First-principles data

alpha-NaAlO2 in R-3m
functional: r²SCAN
density: 3.638 g/cm³
mean distance to the nearest neighbour: 2.030 Å
lattice constant a: 2.863 Å
lattice constant c: 15.81 Å
mean distance from Na to its 6 nearest neighbours: 2.325 Å
observed: density 3.61 g/cm³ (α-NaFeO2 type, high-pressure form, synthesised at 110 kbar and 900 C), a = 2.868, c = 15.88 Å (α-NaFeO2 type)

Ru in Fmm2
functional: r²SCAN
density: 12.25 g/cm³
mean distance to the nearest neighbour: 2.589 Å
lattice constant a: 2.706 Å
lattice constant b: 13.02 Å
lattice constant c: 4.668 Å
shortest distance from Ru to another atom: 2.589 Å
observed: Ru (hcp, P63/mmc): density 12.41 g/cm³ (298 K)

Cd4STe3 in Pmn21
functional: HSE06
density: 5.503 g/cm³
mean distance to the nearest neighbour: 2.665 Å
lattice constant a: 9.033 Å
lattice constant b: 7.817 Å
lattice constant c: 7.390 Å
mean distance from Te to its 4 nearest neighbours: 2.839 Å

SrCa₂Al₂As₄ in C2/m, #12
functional: r²SCAN
density: 3.632 g/cm³
mean distance to the nearest neighbour: 2.607 Å
lattice constant a: 14.07 Å
lattice constant b: 4.148 Å
lattice constant c: 10.64 Å
β of the conventional cell: 129.9 °

Sn₇S₂Se₂Te₃ in C2/m, #12
functional: r²SCAN
density: 5.926 g/cm³
mean distance to the nearest neighbour: 2.941 Å
lattice constant a: 19.14 Å
lattice constant b: 4.311 Å
lattice constant c: 10.48 Å
β of the conventional cell: 111.5 °

SbAsTe₃ in Cm, #8
functional: r2SCAN+D3(BJ)
density: 6.135 g/cm³
mean distance to the nearest neighbour: 2.806 Å
lattice constant a: 14.82 Å
lattice constant b: 4.137 Å
lattice constant c: 10.28 Å
β of the conventional cell: 95.28 °

ZnIn₆SiN₈ in P-42m, #111
functional: r²SCAN
density: 6.559 g/cm³
mean distance to the nearest neighbour: 2.000 Å
lattice constant a: 4.836 Å
lattice constant c: 9.684 Å
mean distance from the In site to its 4 nearest neighbours: 2.161 Å

BeS in P4₂/mnm, #136
functional: r²SCAN
density: 2.253 g/cm³
mean distance to the nearest neighbour: 2.088 Å
lattice constant a: 5.913 Å
lattice constant c: 3.463 Å
mean distance from the S site to its 4 nearest neighbours: 2.112 Å
observed: BeS (ZnS type, F-43m): density 2.36 g/cm³

Al₅Ga in C2, #5
functional: r²SCAN
density: 2.480 g/cm³
mean distance to the nearest neighbour: 2.567 Å
lattice constant a: 12.27 Å
lattice constant b: 7.074 Å
lattice constant c: 7.611 Å
β of the conventional cell: 123.9 °

SrCaAu₂Al₂ in P-3m1, #164
functional: r²SCAN
density: 6.736 g/cm³
mean distance to the nearest neighbour: 2.855 Å
lattice constant a: 4.567 Å
lattice constant c: 7.855 Å
mean distance from the Al site to its 3 nearest neighbours: 2.637 Å

ScCoC₂ in Amm2, #38
functional: r²SCAN
density: 5.064 g/cm³
mean distance to the nearest neighbour: 1.778 Å
lattice constant a: 3.260 Å
lattice constant b: 4.427 Å
lattice constant c: 5.811 Å
mean distance from the Sc site to its 14 nearest neighbours: 2.634 Å

Tl3ClBr2 in P-3m1
functional: HSE06
density: 6.013 g/cm³
mean distance to the nearest neighbour: 3.323 Å
lattice constant a: 4.721 Å
lattice constant c: 11.56 Å
mean distance from the Tl site to its 6 nearest neighbours: 3.339 Å